{"compound": "Cr2TiHf3Si4", "space_group": "No. 38", "method": "r2SCAN", "remark": "doubtful: the cell and its end members may not have kept one structure", "E_mix (ref. Hf2CrSi2 and Ti2CrSi2, both P4/mbm) [meV per atom]": 8.470}